fluorite CaF<sub>2</sub>, point defect V<sub>Ca</sub>, charge -2, atom: Ca with 8 F at 2.25 to 2.40 Å, 3.8 Å from the defect; r²SCAN ΔSCF (remark: such values missed their lab check, which had only other elements); ΔE<sub>B</sub>(Ca 2p) relative to the perfect crystal: -1.08 eV; initial-state Ca 2p binding-energy shift with respect to the pristine crystal: -1.07 eV; final-state term of the Ca 2p CLS (referenced to the defect-free bulk): -0.01 eV